{"compound": "Pt₉Ge₂As₆", "space_group": "Fm-3m", "method": "r²SCAN+rVV10", "energy of formation [eV per atom]": -0.3}